Simulation summary

According to harmonic transition-state theory on optB88-vdW//rev-vdW-DF2, the reaction Rh(EtCp)(cod)* + O* → Rh(cyclo[C(CHCH3)CHCHCHCH])(cod)* + OH* on Rh(211) precovered with 7.9 O per nm² (1.78 nm² cell, cod: 1,5-cyclooctadiene) (remark: the same calculation in rev-vdW-DF2 missed its lab check on clean surfaces' barriers; the layer rearranges into a higher form than its reference, and a lower one may exist; may be too fast, as any rise to the separated fragments isn't counted) has a log10 of the forward rate constant in s⁻¹ (200 °C, per site at unit coverages) of -2.4, a log10 of the forward rate constant in s⁻¹ (300 °C, per site at unit coverages) of 0.1 and a log10 of the forward rate constant in s⁻¹ (400 °C, per site at unit coverages) of 1.9.

At the harmonic transition-state theory on optB88-vdW//rev-vdW-DF2 level, the reaction CF2CCHCCF* → CCCHCCF2* + F* on Al/Cu-terminated θ-CuAl2(101) (remark: the same calculation in rev-vdW-DF2 missed its lab check on barriers; the surface itself rearranges) shows a log10 of the forward rate constant in s⁻¹ (200 °C) of 5.9, a log10 of the forward rate constant in s⁻¹ (300 °C) of 7.2, a log10 of the forward rate constant in s⁻¹ (400 °C) of 8.1, a log10 of the backward rate constant in s⁻¹ (300 °C, per site at unit coverages) of -10.0 and a log10 of the reaction probability per collision from the gas (300 °C) of 0.0.